First-principles data

1. BiSbTe₃ (space group No. 160): r2SCAN's bands fitted to HSE06's (with spin-orbit coupling) HSE06+SOC band gap of the bands used 0.07 eV
2. ordered KGa₀.₅Al₀.₅Sn₂ (space group No. 9), temperature: 600, bands: hse06, carriers: holes, doping: 19: r2SCAN's bands fitted to HSE06's (with spin-orbit coupling) HSE06+SOC band gap of the bands used 0.62 eV
3. Ag3AuIn2Ga2Te8 (space group P-4), temperature: 900, bands: hse06, carriers: holes, doping: 19: r2SCAN's bands fitted to HSE06's (with spin-orbit coupling) HSE06+SOC band gap of the bands used 0.69 eV
4. HgCu₂SiTe₄ (space group No. 31), temperature: 600, bands: hse06, carriers: holes, doping: 19: r2SCAN's bands fitted to HSE06's (with spin-orbit coupling) HSE06+SOC band gap of the bands used 0.76 eV
5. SnSr₂ (space group No. 62), temperature: 600, bands: hse06, carriers: electrons, doping: 19: r2SCAN's bands fitted to HSE06's (with spin-orbit coupling) HSE06+SOC band gap of the bands used 0.57 eV
6. Ca3Al2As4 (space group C2/c): r2SCAN's bands fitted to HSE06's (with spin-orbit coupling) HSE06+SOC band gap of the bands used 1.70 eV
7. AlCdSbSe (space group No. 160), temperature: 600, bands: hse06, carriers: holes, doping: 19: r2SCAN's bands fitted to HSE06's (with spin-orbit coupling) HSE06+SOC band gap of the bands used 1.06 eV
8. ordered Cd₀.₅Zn₀.₅Sb₂ (space group No. 19): r2SCAN's bands fitted to HSE06's (with spin-orbit coupling) HSE06+SOC band gap of the bands used 1.14 eV
9. MoPbO₄ (space group No. 141), temperature: 900, bands: hse06, carriers: electrons, doping: 19: r2SCAN's bands fitted to HSE06's (with spin-orbit coupling) HSE06+SOC band gap of the bands used 3.77 eV
10. HgAl2GeAs4 (space group I-42m), temperature: 600, bands: hse06, carriers: electrons, doping: 19: r2SCAN's bands fitted to HSE06's (with spin-orbit coupling) HSE06+SOC band gap of the bands used 1.18 eV
11. Au₃Sc₃Sb₄ (space group No. 220), temperature: 600, bands: hse06, carriers: holes, doping: 19: r2SCAN's bands fitted to HSE06's (with spin-orbit coupling) HSE06+SOC band gap of the bands used 0.77 eV
12. Ba2AuBi (space group Fm-3m), temperature: 300, bands: hse06, carriers: holes, doping: 19: r2SCAN's bands fitted to HSE06's (with spin-orbit coupling) HSE06+SOC band gap of the bands used 0.56 eV
13. In₃SbTe₃ (space group No. 8), temperature: 600, bands: hse06, carriers: holes, doping: 19: r2SCAN's bands fitted to HSE06's (with spin-orbit coupling) HSE06+SOC band gap of the bands used 0.66 eV
14. changchengite (IrBiS), temperature: 600, bands: hse06, carriers: holes, doping: 19: r2SCAN's bands fitted to HSE06's (with spin-orbit coupling) HSE06+SOC band gap of the bands used 1.23 eV
15. ZnAg₂SiTe₄ (space group No. 82), temperature: 300, bands: hse06, carriers: electrons, doping: 19: r2SCAN's bands fitted to HSE06's (with spin-orbit coupling) HSE06+SOC band gap of the bands used 1.33 eV
16. V₂O₅ (space group No. 85), temperature: 900, bands: hse06, carriers: electrons, doping: 19: r2SCAN's bands fitted to HSE06's (with spin-orbit coupling) HSE06+SOC band gap of the bands used 2.70 eV